At the rVV10 level, a nanosheet of orthorhombic BiSbTe3 [Pmn21] (layer number N = 1) shows a hole effective mass mh* harmonically averaged over directions of 0.700 m_e.
According to r²SCAN+D3(BJ)-ATM, a nanosheet of monoclinic Ga4In2Te3S3 [Cm] (layer number N = 1) has a hole effective mass mh* harmonically averaged over directions of 0.277 m_e.
At the DFT (PBEsol) level, orthorhombic Zr3HfBa6O14 [Amm2] (remark: doubtful) shows a hole effective mass mh* harmonically averaged over directions of 1.429 m_e.
According to rMS-RPBEl, K4AgAu3C8 [Fmmm] (remark: doubtful) has a hole effective mass mh* harmonically averaged over directions of 0.721 m_e.
At the DFT (LDA) level, monoclinic ScSb5Se6Te3 [Cm] shows a hole effective mass mh* harmonically averaged over directions of 0.272 m_e.
At the MVS level, triclinic SnHf2In4O12 [P1] (remark: doubtful) shows a hole effective mass mh* harmonically averaged over directions of 2.780 m_e.
According to HISS, monoclinic Al3In2P4Sb [Cm] (remark: doubtful) has a hole effective mass mh* harmonically averaged over directions of 0.283 m_e.
According to DFT (r2SCAN), monoclinic Li2K3CsSb2 [Pm] (remark: doubtful) has a hole effective mass mh* harmonically averaged over directions of 2.128 m_e.
At the r²SCAN+D3(BJ) level, tetragonal Ga2In2BAs5 [I-4m2] (remark: doubtful: the gap is so narrow that the bands may be inverted) shows a hole effective mass mh* harmonically averaged over directions of 0.071 m_e.
According to MS1, trigonal RhLiRb2Br6 [P-3m1] (remark: doubtful) has a hole effective mass mh* harmonically averaged over directions of 2.853 m_e.
According to MGGAC, cubic NbFePbBaO6 [F-43m] (remark: doubtful) has a hole effective mass mh* harmonically averaged over directions of 0.715 m_e.
According to DFT (LDA), monoclinic Tl3Rb3Cl2Br4 [Cm] (remark: doubtful) has a hole effective mass mh* harmonically averaged over directions of 1.957 m_e.
According to MS-B86bl, orthorhombic InMg2PN4 [Pmn21] (remark: doubtful) has a hole effective mass mh* harmonically averaged over directions of 1.672 m_e.
According to DFT (LDA), monoclinic TiZr2S4Se2 [Cm] (remark: doubtful: the gap is so narrow that the bands may be inverted) has a hole effective mass mh* harmonically averaged over directions of 0.246 m_e.
According to DFT (PBEsol), CdHgZn6Te7Se [Cm] has a hole effective mass mh* harmonically averaged over directions of 0.167 m_e and an energy of mixing ΔE_mix (reference states: CdHgZn6Te8 and CdHgZn6Se8, both in space group Cm) of 8.831 meV per atom.
According to DFT (PBEsol), orthorhombic CdKRbCsF5 [Imm2] (remark: doubtful) has a hole effective mass mh* harmonically averaged over directions of 1.962 m_e.
At the DFT (PBEsol) level, monoclinic Cd2Ge2P3As [C2] shows a hole effective mass mh* harmonically averaged over directions of 0.104 m_e, a Hill-averaged shear modulus GH of 34.78 GPa, an E_VRH of 89.53 GPa, a highest Gamma-point phonon wavenumber of the calculated cell of 369.8 cm⁻¹, a ν_VRH of 0.287 and a speed of sound (longitudinal, polycrystalline) of 4.881 km s⁻¹.
According to vdW-DF2, AgCdAlTe3 [Cm] (remark: doubtful) has a hole effective mass mh* harmonically averaged over directions of 0.643 m_e.
At the DFT (r2SCAN) level, triclinic Zn3Mg2S2O3 [P1] shows a hole effective mass mh* harmonically averaged over directions of 0.800 m_e, a Hill-averaged shear modulus GH of 35.77 GPa, an E_VRH of 96.27 GPa, an energy of mixing ΔE_mix (reference states: Mg2Zn3O5 and Mg2Zn3S5, both in space group C2) of 62.17 meV per atom, a ν_VRH of 0.346 and a speed of sound (longitudinal, polycrystalline) of 6.153 km s⁻¹.
According to rVV10, a nanosheet of rhombohedral AlSiTe [R-3m] (layer number N = 1) has a hole effective mass mh* harmonically averaged over directions of 1.997 m_e.
At the DFT (LDA) level, a nanosheet of monoclinic PbGeI4 [C2/m] (layer number N = 1) shows a hole effective mass mh* harmonically averaged over directions of 1.027 m_e.
According to DFT (r2SCAN), MnAlSi [Pnma] has a hole effective mass mh* harmonically averaged over directions of 0.914 m_e.
According to DFT (PBEsol), SnSi3O8 [P-4m2] (remark: doubtful) has a hole effective mass mh* harmonically averaged over directions of 2.323 m_e.
According to r²SCAN+D3(BJ)-ATM, monoclinic Ga5InSe5S [Cm] has a hole effective mass mh* harmonically averaged over directions of 0.335 m_e.
At the vdW-DF level, a nanosheet of triclinic InSb3S2Te4 [P1] (layer number N = 1) shows a hole effective mass mh* harmonically averaged over directions of 0.505 m_e.
At the DFT (PBEsol) level, monoclinic W4ZnMg3N8 [C2/m] shows a hole effective mass mh* harmonically averaged over directions of 0.428 m_e and an energy of mixing ΔE_mix (reference states: MgWN2 and ZnWN2, both in space group P63/mmc) of -2.198 meV per atom.
At the DFT (PBEsol) level, monoclinic PbLi2GeS2Se2 [P2] shows a hole effective mass mh* harmonically averaged over directions of 0.550 m_e.
At the PBEsol+D3 level, a nanosheet of BiSbTe2Se shows a hole effective mass mh* harmonically averaged over directions of 0.426 m_e.
According to DFT (PBEsol), cubic SnC7 [P-43m] has a hole effective mass mh* harmonically averaged over directions of 0.371 m_e, a Hill-averaged shear modulus GH of 204.4 GPa, an E_VRH of 494.3 GPa, a highest Gamma-point phonon wavenumber of the calculated cell of 1166 cm⁻¹, an enthalpy of mixing ΔH_mix with respect to pure Fd-3m tin and Fd-3m carbon of 1306 meV per atom and a ν_VRH of 0.209.
At the r²SCAN+D3(BJ) level, a nanosheet of γ-indium monoselenide [R3m] (3-layer stack) shows a hole effective mass mh* harmonically averaged over directions of 3.516 m_e.
At the DFT (r2SCAN) level, Cu2Ge3O8 [C2/m] (remark: not the ground state; doubtful) shows a hole effective mass mh* harmonically averaged over directions of 1.906 m_e.
According to PBEsol+U+D3(BJ), monoclinic AgCuLi10O8 [C2/m] (remark: doubtful) has a hole effective mass mh* harmonically averaged over directions of 4.015 m_e.